DFT results

formula & space group & functional & bulk modulus B [GPa] \\
\hline
Ga$_{4}$PAsSb$_{2}$ & Amm2 & PET-OMAD-S (machine-learned potential) & 59 \\
Pb$_{4}$AtI$_{7}$ & Cm & rVV10 & 17 \\
Na$_{4}$Br$_{3}$F & Pm$\bar{3}$m & DFT (PBEsol) & 23 \\
LuScTa$_{2}$O$_{8}$ (lutetium scandium tantalum oxide) & P2 & DFT (LDA) & 152 \\
CoCN$_{2}$ & R$\bar{3}$m & PET-OMat-S (machine-learned potential) & 154 \\
RbKLi2Se2 & P4mm & PET-OMat-S+D3(BJ) (machine-learned potential) & 26 \\
Cd$_{2}$Zn$_{2}$SeTe$_{3}$ & P$\bar{4}$m2 & MACE-MPA-0 (machine-learned potential) & 42 \\
intermetallic NiRu$_{2}$ & P$\bar{3}$m1 & SevenNet-l3i5 (machine-learned potential) & 214 \\
AlInS$_{2}$ (aluminum indium sulfide) & R$\bar{3}$m & DFT (PBEsol) & 63 \\
Mg$_{3}$CdO$_{4}$ (magnesium cadmium oxide) & P$\bar{6}$m2 & AM05 & 126 \\
In$_{4}$GaAs$_{4}$P & Imm2 & DFT (PBEsol) & 60 \\
YPd$_{6}$Sb (yttrium palladium antimonide) & P4/mmm & MACE-MPA-0 (machine-learned potential) & 142 \\
B2 ScZn & Pm-3m & rev-vdW-DF2 & 77 \\
intermetallic Ti$_{3}$Rh$_{2}$Ag & P4/mmm & MACE-MPA-0 (machine-learned potential) & 151 \\
Sc2TiB6 & P6/mmm & DFT (PBEsol) & 220 \\
Cd3Hg2S2Te3 & Imm2 & DFT (PBEsol) & 47 \\
ZrTa$_{5}$Al$_{3}$C$_{3}$ (zirconium tantalum aluminum carbide) & Cm & PET-MAD-S 1.6 (machine-learned potential) & 151 \\
HgHfI6 & R-3 & DFT (PBEsol) & 20 \\
RhCuAl4 & P3m1 & PET-OMAD-S (machine-learned potential) & 101 \\
Sn$_{2}$SiGeSe$_{6}$ & R3 & MACE-MPA-0 (machine-learned potential) & 47 \\
intermetallic Ca$_{2}$AuCu & Amm2 & DFT (PBEsol) & 47 \\
intermetallic Ta$_{3}$Cu$_{2}$ & I4/mmm & DFT (PBEsol) & 198 \\
CdHg$_{3}$S$_{2}$Te$_{2}$ & Amm2 & DFT (PBEsol) & 49 \\
InAl$_{3}$As$_{3}$Sb & P3m1 & BEEF-vdW & 55 \\